Calculated properties

Crystal & Symmetry & Functional & Softest optical mode frequency at q = 0 (negative if unstable) [1/cm] & Mean electronic dielectric constant ε$_{∞}$ & Static refractive index n(0) averaged over directions & Birefringence (n$_{e}$ − n$_{o}$) \\
\hline
CaSc$_{2}$TiO$_{6}$ & R$\bar{3}$, no. 148 & PBEsol & 159.2 & 4.342 & 2.084 & -0.380 \\